Relaxed structures from a DFT study of these cases:
- interstitial F in RuTi (Pm-3m)
- a neutral Ru vacancy in RuTi (Pm-3m)
- F trapped at a vacancy of Ru in RuTi (Pm-3m)
- a neutral Ti vacancy in RuTi (Pm-3m)
- F trapped at a vacancy of Ti in RuTi (Pm-3m)
- F migration by the interstitial mechanism in RuTi (Pm-3m)

They can include metastable forms, forms that only their symmetry keeps from distorting, and reference structures, such as a clean host or a free molecule. Many lattices were held, and may come from another functional. Learned potentials proposed many of the starting structures, and made any amorphous part.

A supercell (1 F, 54 Ru and 54 Ti atoms), relaxed in r2SCAN:
109
Lattice="9.209 0 9.209 0 9.209 9.209 0 -9.209 9.209" pbc="T T T"
Ru 0.006 0 3.061
Ti 1.531 -1.534 4.605
Ti 1.537 1.534 4.602
Ru 0.006 -6.141 6.148
Ru 3.067 -3.043 6.13
Ru 3.067 0.01 6.129
Ru 3.067 3.058 6.13
Ti 1.516 -4.533 7.659
Ti 1.532 -1.503 7.674
Ti 4.603 -1.503 7.674
Ti 1.531 1.534 7.672
Ti 4.604 1.534 7.672
Ti 1.532 4.571 7.674
Ru 0.007 -6.116 9.209
Ru 3.067 -5.702 9.209
Ru 6.146 -3.043 9.209
Ru 3.068 -2.938 9.209
Ru 3.067 0.032 9.209
Ru 6.144 0.009 9.209
Ru 3.067 3.037 9.209
Ru 6.144 3.059 9.209
Ru 3.067 6.006 9.209
Ru 0.007 9.184 9.209
Ti 1.532 -1.503 10.745
Ti 4.603 -1.503 10.745
Ti 7.672 -1.534 10.746
Ti 1.531 1.534 10.746
Ti 4.604 1.534 10.747
Ti 7.672 1.534 10.739
Ti 1.532 4.571 10.745
Ti 4.603 4.571 10.745
Ti 1.49 -7.675 10.782
Ti 1.516 -4.533 10.76
Ti 4.618 -4.533 10.759
Ti 1.516 7.601 10.76
Ru 0.006 -6.141 12.27
Ru 3.067 -6.116 12.268
Ru 6.128 -6.141 12.27
Ru 6.144 -3.058 12.286
Ru 9.2 -3.083 12.286
Ru 3.067 -3.043 12.289
Ru 3.067 0.01 12.289
Ru 6.144 0.004 12.287
Ru 3.067 3.058 12.289
Ru 6.144 3.064 12.287
Ru 3.067 6.111 12.289
Ru 6.144 6.126 12.286
Ru 3.067 9.184 12.268
Ti 4.598 -7.675 13.811
Ti 1.531 -4.607 13.814
Ti 4.604 -4.607 13.814
Ti 7.672 -4.607 13.814
Ti 1.531 -1.534 13.814
Ti 4.604 -1.534 13.814
Ti 7.672 -1.534 13.814
Ti 1.536 1.534 13.816
Ti 4.598 1.534 13.816
Ti 7.672 1.534 13.814
Ti 1.531 4.602 13.814
Ti 4.604 4.602 13.814
Ti 7.672 4.603 13.814
Ti 4.604 7.675 13.814
Ru 6.144 -6.145 15.341
Ru 3.067 -3.098 15.339
Ru 6.144 -3.083 15.342
Ru 9.2 -3.058 15.341
Ru 9.2 0.005 15.341
Ru 9.199 3.063 15.341
Ru 9.2 6.126 15.341
Ru 6.144 6.151 15.341
Ru 0.006 0 15.357
Ru 3.067 -0.025 15.36
Ru 6.128 0 15.358
Ru 3.067 3.094 15.36
Ru 6.128 3.068 15.358
Ti 1.49 1.534 16.846
Ti 4.644 1.534 16.844
Ti 7.672 -7.675 16.888
Ti 4.603 -4.638 16.883
Ti 7.672 -4.607 16.882
Ti 1.516 -1.608 16.868
Ti 4.618 -1.608 16.868
Ti 7.672 -1.534 16.882
Ti 7.672 1.534 16.888
Ti 7.672 4.602 16.882
Ti 4.618 4.676 16.868
Ti 7.672 7.675 16.882
Ru 6.146 -3.098 18.418
Ru 9.197 -3.043 18.418
Ru 3.066 -0.439 18.418
Ru 6.127 -0.026 18.418
Ru 9.199 0.01 18.418
F 3.071 1.534 18.419
Ru 6.127 3.094 18.418
Ru 9.199 3.059 18.418
Ru 9.197 6.112 18.418
Ti 7.672 1.534 19.948
Ti 7.672 -4.607 19.955
Ti 4.618 -1.608 19.968
Ti 7.672 -1.534 19.955
Ti 4.644 1.534 19.992
Ti 7.672 4.602 19.955
Ru 9.2 -3.058 21.495
Ru 6.128 0 21.479
Ru 9.199 0.005 21.496
Ru 9.199 3.063 21.496
Ti 7.672 -1.534 23.023
Ti 7.672 1.534 23.023
Ru 6.144 0.004 24.55

A supercell (1 F, 53 Ru and 54 Ti atoms), relaxed in r2SCAN:
108
Lattice="9.209 0 9.209 0 9.209 9.209 0 -9.209 9.209" pbc="T T T"
Ru 0.001 -3.064 3.064
Ru 0.001 3.064 3.064
Ti 1.535 -1.534 4.605
Ti 1.535 1.534 4.605
Ru 0.001 -6.145 6.146
Ru 3.068 0 6.139
Ru 6.136 0 6.139
Ru 0.001 6.144 6.146
Ru 0 0 6.151
Ti 1.535 -4.603 7.676
Ti 1.534 -1.533 7.676
Ti 4.607 -1.535 7.674
Ti 1.534 1.532 7.676
Ti 4.607 1.535 7.674
Ti 1.535 4.603 7.676
Ru 0 -3.057 9.209
Ru 3.068 -3.07 9.209
Ru 6.136 -3.07 9.209
Ru 0 -0.001 9.21
Ru 3.061 0 9.209
Ru 6.129 0 9.209
Ru 0 3.057 9.209
Ru 3.068 3.069 9.209
Ru 6.136 3.069 9.209
Ti 1.475 -7.678 10.739
Ti 1.535 -4.603 10.743
Ti 4.604 -4.602 10.744
Ti 1.534 -1.533 10.743
Ti 4.607 -1.535 10.744
Ti 7.696 -1.501 10.71
Ti 1.534 1.533 10.743
Ti 4.607 1.535 10.744
Ti 7.696 1.501 10.71
Ti 1.535 4.603 10.743
Ti 4.603 4.601 10.744
Ti 1.475 7.679 10.738
Ru 3.059 -6.147 12.271
Ru 6.138 -6.136 12.282
Ru 3.07 -3.071 12.28
Ru 6.144 -3.065 12.275
Ru 0 0 12.268
Ru 3.068 0 12.28
Ru 6.136 0 12.279
Ru 9.193 0 12.305
Ru 3.07 3.071 12.28
Ru 6.144 3.065 12.275
Ru 3.058 6.147 12.271
Ru 6.138 6.136 12.282
Ti 4.603 -7.674 13.816
Ti 1.532 -4.604 13.814
Ti 4.604 -4.604 13.814
Ti 7.672 -4.604 13.814
Ti 1.535 -1.534 13.814
Ti 4.603 -1.535 13.812
Ti 7.67 -1.536 13.811
Ti 1.535 1.534 13.814
Ti 4.603 1.535 13.812
Ti 7.67 1.536 13.811
Ti 1.532 4.605 13.814
Ti 4.604 4.605 13.814
Ti 7.672 4.604 13.814
Ti 4.603 7.674 13.816
Ru 3.07 -6.138 15.347
Ru 6.138 -3.073 15.345
Ru 9.208 -3.071 15.347
Ru 6.141 0 15.347
Ru 6.138 3.073 15.345
Ru 9.208 3.071 15.347
Ru 3.07 6.138 15.347
Ru 6.144 -6.144 15.353
Ru 3.058 -3.062 15.357
Ru 3.068 0 15.354
Ru 3.059 3.062 15.357
Ru 6.144 6.144 15.353
Ti 7.696 -7.709 16.918
Ti 4.603 -4.608 16.884
Ti 7.67 -4.607 16.882
Ti 1.475 -1.53 16.889
Ti 4.61 -1.543 16.876
Ti 7.677 -1.534 16.884
Ti 1.475 1.53 16.889
Ti 4.611 1.543 16.876
Ti 7.677 1.533 16.884
Ti 4.603 4.608 16.884
Ti 7.67 4.606 16.882
Ti 7.696 7.708 16.918
Ru 9.193 -6.111 18.418
Ru 3.069 -3.066 18.418
Ru 6.141 -3.072 18.418
F 1.131 0.001 18.419
Ru 3.258 0 18.418
Ru 6.167 0 18.418
Ru 3.069 3.066 18.418
Ru 6.141 3.071 18.418
Ru 9.193 6.111 18.418
Ti 7.67 -4.607 19.954
Ti 4.61 -1.543 19.961
Ti 7.677 -1.534 19.953
Ti 4.611 1.543 19.961
Ti 7.677 1.534 19.953
Ti 7.67 4.607 19.954
Ru 9.208 -3.071 21.49
Ru 3.068 0 21.483
Ru 6.141 0 21.49
Ru 9.208 3.071 21.49
Ti 7.67 -1.536 23.026
Ti 7.67 1.536 23.026
Ru 9.193 0 24.532

A supercell (1 F, 54 Ru and 53 Ti atoms), relaxed in r2SCAN:
108
Lattice="9.209 0 9.209 0 9.209 9.209 0 -9.209 9.209" pbc="T T T"
Ru 0.005 0.005 0.013
F 1.536 1.531 3.623
Ti 1.535 -1.5 4.622
Ru 0.004 -6.143 6.145
Ru 0.003 -3.081 6.139
Ru 3.097 -0.026 6.147
Ti 1.535 1.535 7.561
Ti 1.535 -4.606 7.681
Ti 1.535 -1.519 7.662
Ti 4.594 -1.523 7.662
Ti 4.59 1.535 7.662
Ti 1.536 4.589 7.662
Ru 0.005 -6.144 9.222
Ru 3.065 -6.144 9.222
Ru 0.003 -3.068 9.209
Ru 3.067 -3.068 9.209
Ru 0.006 0.005 9.207
Ru 3.065 0.005 9.207
Ru 6.138 0.003 9.209
Ru 0.006 3.065 9.207
Ru 3.065 3.065 9.207
Ru 6.138 3.067 9.209
Ru 0.003 6.138 9.209
Ru 3.068 6.138 9.209
Ti 1.535 -1.528 10.741
Ti 4.606 -1.536 10.735
Ti 1.536 1.535 10.72
Ti 4.598 1.535 10.741
Ti 1.535 4.598 10.741
Ti 4.606 4.606 10.735
Ti 1.535 -7.674 10.791
Ti 1.535 -4.594 10.756
Ti 4.603 -4.607 10.756
Ti 7.677 -1.533 10.756
Ti 7.664 1.535 10.756
Ti 1.535 7.663 10.756
Ru 3.163 -6.046 12.273
Ru 6.139 -3.07 12.282
Ru 0.003 -3.045 12.282
Ru 3.068 -3.045 12.282
Ru 9.116 -0.093 12.275
Ru 0.006 0.006 12.279
Ru 3.064 0.006 12.279
Ru 6.115 0.002 12.282
Ru 0.006 3.064 12.279
Ru 3.064 3.064 12.279
Ru 6.115 3.068 12.282
Ru 0.003 6.115 12.282
Ru 3.068 6.115 12.282
Ru 6.14 6.14 12.283
Ti 4.57 -7.674 13.831
Ti 1.535 -4.64 13.831
Ti 4.609 -4.601 13.812
Ti 7.679 -4.608 13.816
Ti 1.535 -1.539 13.815
Ti 4.601 -1.531 13.816
Ti 7.671 -1.538 13.812
Ti 1.535 1.535 13.817
Ti 4.609 1.535 13.815
Ti 7.71 1.536 13.831
Ti 1.535 4.608 13.815
Ti 4.601 4.601 13.816
Ti 7.671 4.609 13.812
Ti 4.609 7.671 13.812
Ru 6.151 -6.141 15.348
Ru 0.003 -3.058 15.348
Ru 3.068 -3.058 15.348
Ru 6.129 0.003 15.348
Ru 6.129 3.068 15.348
Ru 3.068 6.128 15.348
Ru 3.096 -6.113 15.356
Ru 6.139 -3.07 15.351
Ru 0.004 0.004 15.354
Ru 3.067 0.004 15.354
Ru 9.183 -0.026 15.356
Ru 3.067 3.066 15.354
Ru 9.183 3.096 15.356
Ru 6.14 6.14 15.351
Ti 7.677 -7.674 16.891
Ti 4.594 -4.616 16.871
Ti 7.671 -4.6 16.889
Ti 1.535 -1.533 16.891
Ti 4.609 -1.539 16.89
Ti 7.686 -1.523 16.871
Ti 1.535 1.535 16.899
Ti 4.603 1.535 16.891
Ti 7.691 1.535 16.871
Ti 4.609 4.609 16.889
Ti 7.686 4.593 16.871
Ti 7.671 7.67 16.889
Ru 6.14 -3.07 18.414
Ru 3.065 0.005 18.431
Ru 6.141 0.003 18.418
Ru 6.141 3.067 18.418
Ru 6.14 6.14 18.414
Ti 7.674 -1.535 19.944
Ti 7.674 4.605 19.944
Ti 7.677 -4.607 19.965
Ti 4.603 -1.533 19.965
Ti 4.616 1.535 19.965
Ti 7.682 1.535 19.95
Ru 9.116 -6.045 21.482
Ru 3.164 -0.092 21.483
Ru 6.165 0.003 21.491
Ru 6.165 3.067 21.491
Ti 7.679 -1.531 23.025
Ti 7.671 1.535 23.024
Ru 6.151 0.002 24.557

A supercell (1 F, 54 Ru and 53 Ti atoms), relaxed in r2SCAN:
108
Lattice="9.209 0 9.209 0 9.209 9.209 0 -9.209 9.209" pbc="T T T"
Ru 0.001 -3.074 3.078
Ti 1.54 -1.454 4.606
F 2.497 2.034 4.606
Ru 0.001 -3.074 6.135
Ru 6.133 0.006 6.138
Ru 3.095 -0.066 6.225
Ru 3.055 3.075 6.355
Ti 1.535 -4.606 7.662
Ti 1.533 -1.536 7.672
Ti 4.594 -1.527 7.669
Ti 1.504 1.506 7.671
Ti 4.604 1.531 7.704
Ti 1.536 4.604 7.7
Ru -0.001 -3.068 9.206
Ru 3.069 -3.065 9.203
Ru 3.068 0 9.242
Ru 6.143 0 9.217
Ru 6.144 3.068 9.219
Ru 3.069 6.144 9.218
Ru 3.075 3.08 9.259
Ti 1.504 -7.704 10.749
Ti 1.536 -4.605 10.722
Ti 4.606 -4.599 10.732
Ti 4.611 -1.535 10.746
Ti 1.533 7.673 10.749
Ti 1.536 -1.538 10.751
Ti 7.685 -1.526 10.759
Ti 1.536 1.534 10.752
Ti 4.607 1.536 10.76
Ti 7.683 1.533 10.758
Ti 1.535 4.604 10.759
Ti 4.613 4.609 10.753
Ru 3.056 -6.135 12.066
Ru 6.124 -6.147 12.283
Ru 0.011 -3.072 12.286
Ru 3.067 -3.072 12.282
Ru 6.138 -3.072 12.283
Ru 3.07 -0.002 12.29
Ru 6.143 0.002 12.288
Ru 9.204 -0.015 12.257
Ru 3.069 3.066 12.293
Ru 6.143 3.066 12.289
Ru 3.068 6.128 12.288
Ru 6.145 6.14 12.284
Ti 4.518 -7.681 13.815
Ti 1.527 -4.67 13.815
Ti 4.606 -4.592 13.815
Ti 7.669 -4.607 13.815
Ti 1.538 -1.551 13.815
Ti 4.606 -1.534 13.815
Ti 7.694 -1.518 13.815
Ti 1.532 1.533 13.815
Ti 4.628 1.534 13.815
Ti 7.785 1.538 13.815
Ti 1.534 4.619 13.815
Ti 4.611 4.605 13.815
Ti 7.693 4.588 13.815
Ti 4.595 7.684 13.815
Ru 6.124 -6.147 15.348
Ru 0.011 -3.072 15.346
Ru 3.067 -3.072 15.349
Ru 6.139 -3.072 15.348
Ru 3.071 -0.002 15.341
Ru 6.143 0.002 15.343
Ru 3.069 3.065 15.337
Ru 6.143 3.066 15.342
Ru 3.068 6.127 15.342
Ru 6.144 6.139 15.346
Ru 9.204 -0.015 15.373
Ru 9.193 3.093 15.398
Ti 7.668 -7.674 16.881
Ti 4.606 -4.599 16.898
Ti 7.673 -4.602 16.885
Ti 1.536 -1.538 16.879
Ti 4.611 -1.535 16.884
Ti 7.685 -1.526 16.871
Ti 1.536 1.535 16.878
Ti 4.607 1.536 16.87
Ti 7.683 1.533 16.872
Ti 4.612 4.609 16.877
Ti 7.688 4.594 16.875
Ti 7.672 7.67 16.887
Ru 9.208 -6.143 18.396
Ru 6.146 -3.067 18.422
Ru 3.068 0 18.388
Ru 6.143 0 18.413
Ru 9.207 -0.004 18.438
Ru 3.074 3.08 18.371
Ru 6.144 3.068 18.411
Ru 9.208 3.066 18.443
Ru 6.146 6.142 18.417
Ru 9.208 6.141 18.425
Ti 4.604 1.53 19.926
Ti 7.688 -4.615 19.964
Ti 4.594 -1.527 19.961
Ti 7.672 -1.539 19.953
Ti 7.668 1.535 19.959
Ti 7.673 4.607 19.954
Ru 9.193 -6.117 21.44
Ru 3.095 -0.066 21.405
Ru 6.133 0.006 21.493
Ru 9.207 -0.001 21.497
Ru 9.203 3.068 21.498
Ti 7.672 -1.536 23.024
Ti 7.651 1.534 23.024
Ru 9.207 -0.001 24.552
Ru 9.203 3.068 24.551
Ru 9.206 -0.004 27.611

A supercell (1 F, 54 Ru and 53 Ti atoms), relaxed in r2SCAN:
108
Lattice="9.209 0 9.209 0 9.209 9.209 0 -9.209 9.209" pbc="T T T"
Ru 1.674 1.387 4.46
Ti 1.567 -1.377 4.561
Ru -0.001 -6.136 6.144
Ru 0.002 -3.058 6.138
Ru 3.071 -3.06 6.136
Ru 6.136 0 6.138
Ru 0.019 3.051 6.12
Ru 0.001 6.127 6.14
Ru 3.068 -0.016 6.221
Ti 1.527 1.536 7.623
Ti 1.532 -4.606 7.673
Ti 1.532 -1.543 7.667
Ti 4.618 -1.547 7.689
Ti 4.61 1.532 7.668
Ti 1.536 4.602 7.672
Ru 0.003 -6.143 9.221
Ru 3.071 -6.143 9.221
Ru 3.068 -3.071 9.207
Ru 0 0 9.204
Ru 3.07 -0.002 9.221
Ru 6.137 0 9.208
Ru 9.202 0 9.214
Ru 0.001 3.069 9.197
Ru 3.067 3.072 9.204
Ru 6.138 3.072 9.209
Ru 0.003 6.139 9.21
Ru 3.068 6.147 9.218
Ti 1.531 -4.611 10.738
Ti 4.618 -4.588 10.733
Ti 1.534 -1.532 10.746
Ti 7.658 -1.549 10.73
Ti 1.538 1.534 10.731
Ti 4.601 1.535 10.747
Ti 7.681 1.534 10.739
Ti 1.53 4.606 10.747
Ti 4.596 -1.528 10.751
Ti 4.598 4.604 10.751
Ti 1.532 7.697 10.768
Ti 1.568 -7.718 10.903
Ru 3.067 -6.056 12.264
Ru 6.137 -6.141 12.279
Ru 0 -3.074 12.278
Ru 3.07 -3.056 12.277
Ru 6.136 -3.07 12.279
Ru 9.203 -3.066 12.279
Ru 0.028 0.001 12.28
Ru 3.066 0.004 12.283
Ru 6.13 -0.001 12.277
Ru 9.141 -0.016 12.262
Ru 0.002 3.071 12.28
Ru 3.067 3.059 12.281
Ru 6.139 3.071 12.278
Ru 3.049 6.123 12.281
Ru 6.135 6.146 12.281
Ti 4.41 -7.688 13.798
Ti 1.527 -4.654 13.816
Ti 4.61 -4.609 13.811
Ti 7.675 -4.604 13.815
Ti 1.537 -1.547 13.813
Ti 4.601 -1.531 13.815
Ti 7.681 -1.54 13.812
Ti 1.533 1.539 13.818
Ti 4.617 1.534 13.813
Ti 7.729 1.535 13.814
Ti 1.53 4.64 13.816
Ti 4.6 4.601 13.812
Ti 7.674 4.599 13.808
Ti 4.559 7.669 13.83
Ru 6.122 -6.144 15.344
Ru 3.067 0.003 15.339
Ru 6.148 3.067 15.347
Ru 6.131 6.143 15.342
Ru 3.078 -6.13 15.358
Ru 3.067 -3.073 15.352
Ru 6.138 -3.07 15.352
Ru 0.003 0.001 15.351
Ru 6.14 0 15.35
Ru 9.192 -0.011 15.363
Ru 3.067 3.071 15.351
Ti 7.674 -7.674 16.884
Ti 4.609 -4.596 16.891
Ti 7.676 -4.608 16.88
Ti 1.531 -1.532 16.885
Ti 4.599 -1.528 16.884
Ti 7.663 -1.543 16.889
Ti 1.53 1.537 16.919
Ti 4.6 1.532 16.882
Ti 7.674 1.53 16.878
Ti 4.598 4.597 16.877
Ti 7.674 4.602 16.881
Ti 7.68 7.678 16.879
Ru 6.124 -3.059 18.429
Ru 9.205 -3.073 18.416
Ru 3.049 0.002 18.405
Ru 6.135 0.002 18.426
Ru 6.131 3.062 18.423
Ru 6.143 6.134 18.414
Ti 7.664 -4.599 19.945
Ti 7.682 1.542 19.95
Ti 4.56 1.554 19.948
Ti 4.529 -1.523 19.966
Ti 7.677 -1.538 19.951
Ti 7.68 4.6 19.957
Ru 9.192 -6.124 21.478
F 4.193 0.015 21.502
Ru 6.32 0.003 21.491
Ti 7.682 -1.539 23.03
Ti 7.651 1.545 23.032
